Computed values

1. Fe2Ir in C2/m: r²SCAN (remark: doubtful) cell volume per atom 13 A^3/atom
2. RhGa2 in Fm-3m: PET-OMat-S (machine-learned potential) cell volume per atom 17 A^3/atom